Calculated properties

[rev-vdW-DF2] monoclinic CuP2WSe6 [C2, monoclinic] (remark: doubtful: a missing or small moment may come from starting with too little spin, or none): theoretical electronic band gap = 0.00 eV
[TASK] chalcopyrite magnesium silicon arsenide [I-42d, tetragonal], shear strain of +1.5% between the [100] and [001] directions: median photon energy of the optical transitions = 5.467 eV
[MACE-MPA-0 (machine-learned potential)] monoclinic HfY5N6 [C2/m, monoclinic], at 10 gigapascals: mean atomic volume = 13.4 A^3/atom
[GGA-PBEsol] cubic AlNiCoTa [F-43m, cubic]: density of states within about 0.2 eV of the Fermi energy = 0.981 states/eV per atom, ⟨vF⟩ = 2.226 10⁵ m/s
[r²SCAN] CaMo2O4 [I41/amd]: formation energy per atom = -2.23 eV atom⁻¹
[r2SCAN+rVV10] HfZrSnS6 [R-3]: formation energy per atom = -1.38 eV atom⁻¹
[GGA-PBEsol] tetragonal MnLi2Cl4 [I-4, tetragonal] (remark: doubtful): electron band mass = 6.79 mₑ
[rev-vdW-DF2] triclinic PtHf3Se8 [P-1, triclinic], C2/m ordered phase: mean atomic volume = 24.2 A^3/atom
[MN12-SX] tetragonal Ag2LiMg3 [P4/mmm, tetragonal]: density of states within about 0.2 eV of the Fermi energy = 0.277 states/eV per atom
[PET-OMAD-S (machine-learned potential)] tetragonal niobium(IV) sulfide [P42/mnm, tetragonal]: mean atomic volume = 19.6 A^3/atom
[vdW-DF-cx] brannerite-type zinc metavanadate, ε_[001] = -2%, uniaxial: reciprocal of the direction-averaged inverse hole effective mass = 1.232 mₑ
[HSE06+D3(BJ)] triclinic C32H34N2O2Te2 [P-1, triclinic]: theoretical electronic band gap = 1.01 eV
[HSE] Ti2TaNbNi2Ga10 [I4/mmm] (remark: doubtful: it includes the strain energy of another functional's geometry): formation energy per atom = -0.24 eV atom⁻¹
[r²SCAN] tetragonal HgInPd10Se2 [I4/mmm, tetragonal], +1% biaxial strain parallel to (001): density of states within about 0.4 eV of the Fermi energy = 0.349 states/eV per atom
[GGA-PBEsol] SmSeF [P4/nmm]: mean atomic volume = 18.5 A^3/atom
[r²SCAN] Ta6GaSi [P-6m2]: reflectance (589 nm) = 57.13 %, RI at 589 nm = 3.645, RI at 193 nm = 1.858, Im(ñ) at 193 nm = 2.527
[PET-OMat-S (machine-learned potential)] tetragonal GaNi3 [I4/mmm, tetragonal]: mean atomic volume = 11.4 A^3/atom
[r2SCAN+rVV10] rhombohedral elemental phosphorus: density of states within about 0.2 eV of the Fermi energy = 0.137 states/eV per atom
[SCAN+rVV10] tetragonal AgRu2Nb [P4/mmm, tetragonal]: formation energy per atom = 0.09 eV atom⁻¹
[SCAN0] triclinic C28H12F4N4O2S2 [P-1, triclinic], at 1 gigapascals: theoretical electronic band gap = 1.50 eV
[GGA-PBEsol] tetragonal HgPb3S4 [P4/mmm, tetragonal]: mean atomic volume = 24.4 A^3/atom
[PBEsol+DMFT] orthorhombic Co2IrW [Cmcm, orthorhombic], -1.6% biaxial strain parallel to (010): largest persistent d-electron local moment in the paramagnet = 0.231 μB, maximum short-time (τ = 0) d-shell moment = 1.455 μB, quasiparticle mass enhancement factor m*/mb = 1.395
[HSE] tetragonal AlKSiO4 [I-4, tetragonal], -1.5% biaxial strain parallel to (001): onset energy of strong light absorption (abs. coeff. 10/μm) = 8.491 eV, reflectance (589 nm) = 3.703 %, RI at 589 nm = 1.476, Im(ñ) at 589 nm = 0.000, RI at 193 nm = 1.583, Im(ñ) at 193 nm = 0.000; vs experimental value: unstrained AlKSiO4 (kaliophilite): refractive index = 1.532 (at 589 nm)
[EAM (force field)] monoclinic Ag3Au8 [C2/m, monoclinic]: mean atomic volume = 16.8 A^3/atom
[r²SCAN] monoclinic Hg3Cd2Se2TeS2 [Pm, monoclinic], at 3 gigapascals: unit-cell parameter a = 7.400 Å, lattice parameter b = 4.272 Å, lattice parameter c = 17.45 Å, crystallographic density Dx = 7.148 g/cm^3, ⟨dNN⟩ = 2.555 Å, shortest Te nearest-neighbour distance = 2.730 Å
[HSE06+D3] rhombohedral PtSnHfSe6 [R3, rhombohedral], at 3 gigapascals: theoretical direct gap Eg,dir = 1.693 eV
[MACE-MPA-0 (machine-learned potential)] tetragonal CoWZrSi2 [I-4m2, tetragonal], +1.5% biaxial strain parallel to (001): mean atomic volume = 15.6 A^3/atom
[GGA-PBEsol] Y2PdZnO6 [R-3]: mean atomic volume = 11.6 A^3/atom
[GGA-PBEsol] rhombohedral In4Ti7 [R-3m, rhombohedral], ε_[0001] = -0.5%, uniaxial: unit-cell parameter a = 5.650 Å, lattice parameter c = 22.14 Å, crystallographic density Dx = 6.466 g/cm^3, ⟨dNN⟩ = 2.775 Å, shortest Ti nearest-neighbour distance = 2.659 Å, distance from Ti to its farthest first-shell neighbor = 3.018 Å
[PET-MAD-S 1.6 (machine-learned potential)] cubic RhSrRbF6 [F-43m, cubic]: formation energy per atom = -2.90 eV atom⁻¹
[GGA-PBEsol] tetragonal ZnCoHfSc [P4mm, tetragonal], ↑↓↑↓ spin stacking of (001) planes (remark: doubtful): net magnetic moment μ = 0.00 μB per atom
[MS-PBEl] CrCo3 [Pm-3m]: mean atomic volume = 10.2 A^3/atom